Compound & Space group & Functional & Mean Born effective charge Z* of indium [e] & Largest principal refractive index \\
\hline
InSe$_2$Tl & P2/m & derived from perturbation theory for the dielectric response (r2SCAN) & 4.44 & 3.86 \\